trigonal Pd$_2$In$_3$ (No. 164), -2% uniaxial strain along [11-20] by PET-OMat-S (machine-learned potential) (remark: without LO-TO splitting) => top zone-centre optical mode 166 cm⁻¹
monoclinic GeTiO$_4$ (No. 9) by GGA-PBEsol => E$_f$ -2.3 eV atom⁻¹
tetragonal MgCdZn$_2$Se$_4$ (No. 111) by GGA-PBEsol => calculated bandgap energy 1.3 eV
tetragonal CoAlGe (No. 129), +2% biaxial strain in the (110) plane, other dimensions held by GGA-PBEsol => net magnetization 0.1 μB per atom
tetragonal SrMg$_2$InSn (No. 107), +3.6% shear strain between [110] and [001] by GGA-PBEsol (remark: without LO-TO splitting) => top zone-centre optical mode 237 cm⁻¹
hexagonal CsScS$_2$ (No. 194) by LDA => c$_{33}$ 121.0 GPa, c$_{44}$ 33.64 GPa, Poisson's ratio (Voigt–Reuss–Hill average) 0.254, longitudinal sound velocity v$_l$ (polycrystalline) 4.910 km s⁻¹, transverse elastic wave velocity in the polycrystal 2.820 km s⁻¹, Debye temperature (elastic) 323.0 K
trigonal ZrSn$_2$S$_2$Se$_4$ (No. 156), +1.2% uniaxial strain along [0001] by HSE06+D3(BJ) => calculated bandgap energy 1.1 eV
rhombohedral CuGePO (No. 160) by HSE06 => calculated bandgap energy 1.7 eV
trigonal ZnS (No. 156), -1.5% biaxial strain in the (10-10) plane, other dimensions held by Stillinger-Weber (force field) => frequency of the lowest Γ-point optical mode (negative values denote imaginary frequencies) 37.13 cm⁻¹
orthorhombic Sc$_3$Sb$_2$Se (No. 71) by r2SCAN-L => N(E) within ~0.2 eV of E$_F$ 0.400 states/eV per atom
hexagonal GaSe (No. 194), started as NiAs type by PBEsol+D3(BJ) (remark: doubtful: it includes the strain energy of another functional's geometry) => relative energy vs. the P63/mmc polymorph 102.1 meV atom⁻¹
tetragonal PdPt$_2$Cu (No. 123) by GGA-PBEsol (remark: doubtful) => N(E) within ~0.4 eV of E$_F$ 0.939 states/eV per atom, excess enthalpy over a mechanical mixture of Pm$\bar{3}$m Pd$_3$Cu and Pm$\bar{3}$m Pt$_3$Cu -1.367 meV atom⁻¹
cubic TaVMoCu (No. 216) by PET-OMat-S (machine-learned potential) => mean atomic volume 15 A^3/atom
tetragonal K$_2$BeO$_2$ (No. 139) by GGA-PBEsol => frequency of the lowest Γ-point optical mode (negative values denote imaginary frequencies) 83.85 cm⁻¹, one-third of the trace of the high-frequency dielectric tensor 2.618, mean phonon thermal conductivity κ$_{ph}$ at a temperature of 300 K 3.384 W/m-K, lattice contribution to the thermal conductivity normal to the c axis at room temperature 3.725 W/m-K, lattice thermal conductivity parallel to c (300 K) 2.702 W/m-K, Tr(κ$_L$)/3 at room temperature with zero isotopic mass variance 3.401 W/m-K
tetragonal AuAlSiSe$_4$ (No. 82) by vdW-DF3-opt1 => Debye temperature (elastic) 228.1 K
Ta3Ti2 (I4/mmm) by HSE06 (remark: doubtful: it includes the strain energy of another functional's geometry) => E$_f$ 0.1 eV atom⁻¹
LiZn2GaMg (I-4m2) by GGA-PBEsol (remark: without LO-TO splitting) => top zone-centre optical mode 268 cm⁻¹
tetragonal Sc$_3$Pt$_2$Ga (No. 123) by MS1 => E$_f$ -1.1 eV atom⁻¹
ScCu2Ga4 (R-3m) by HSE12s => N(E) within ~0.2 eV of E$_F$ 0.230 states/eV per atom
trigonal Ba$_2$CaSrNb$_2$O$_9$ (No. 164) by HSE06 => electron band mass 0.87 m0
tetragonal SrIrNiP$_2$ (No. 119) by MACE-MPA-0 (machine-learned potential) => frequency of the lowest Γ-point optical mode (negative values denote imaginary frequencies) 76.61 cm⁻¹
triclinic CuAgGeS$_2$Te (No. 1) by HSE06 (remark: doubtful: it includes the strain energy of another functional's geometry) => excess enthalpy over a mechanical mixture of Imm2 Ag$_2$GeS$_2$Te and Imm2 Cu$_2$GeS$_2$Te -0.923 meV atom⁻¹
Ti$_2$CGe MAX phase (No. 194), +1.5% biaxial strain in the (10-10) plane by r2SCAN+D3(BJ)-ATM => N(E) within ~0.2 eV of E$_F$ 0.398 states/eV per atom, strain energy E$_s$ 6.579 meV atom⁻¹, average in-plane stress (tensile positive) 5.188 GPa
V2Ni (Fmmm) by PET-OMat-S (machine-learned potential) => modulus of rigidity (Hill average) 60.12 GPa, E$_{VRH}$ 163.0 GPa, Poisson's ratio (Voigt–Reuss–Hill average) 0.356, longitudinal sound velocity v$_l$ (polycrystalline) 6.115 km s⁻¹, transverse elastic wave velocity in the polycrystal 2.893 km s⁻¹, Debye temperature (elastic) 419.0 K
monoclinic Mo$_2$TiTe$_6$ (No. 12) by rVV10 => E$_f$ -0.3 eV atom⁻¹
tetragonal LaTi$_2$CoPd (No. 107) by HSE06 => frequency of the lowest Γ-point optical mode (negative values denote imaginary frequencies) 108.6 cm⁻¹
hexagonal Sr$_3$ZnMg$_3$Si$_2$ (No. 189) by revTPSS => calculated bandgap energy 0.0 eV
Ta5NbS6 (P-31m) by HSE06 => N(E) within ~0.4 eV of E$_F$ 0.465 states/eV per atom, highest zone-center phonon frequency of the computed cell 388.9 cm⁻¹, excess enthalpy over a mechanical mixture of P63/mmc NbS and P63/mmc TaS -2.401 meV atom⁻¹
monoclinic TeSe$_2$ (No. 12) by PBEsol+D3(BJ) => mean atomic volume 29 A^3/atom
rhombohedral MgHfO$_3$ (No. 148) by SevenNet-0 (machine-learned potential) => mean atomic volume 12 A^3/atom
monoclinic CsRbH$_4$N$_2$ (No. 6) by r²SCAN => static relative permittivity 20
monoclinic ZrPt$_2$Se$_5$Te (No. 8) by r2SCAN+SOC (remark: doubtful) => electron band mass 1.34 m0